Simulation summary

Calculations on one impact of a neutral 50 eV Ar atom on tetragonal α-cristobalite SiO2(101) with 4.9 singly hydroxylated Si per nm² (incident along the normal, aimed at a point 0.1 Å from the highest Si atom, on a line that passes 0.87 Å from O at the top and 1.68 Å from H 0.1 Å above the top, slab at 0 K) with RPBE on r2SCAN geometries (remark: not checked against measurements; a longer run might end differently; one trajectory, not a mean) yield a ΔE from the pre-impact slab and free projectile to the relaxed slab and everything that left it, at rest of 7.53 eV.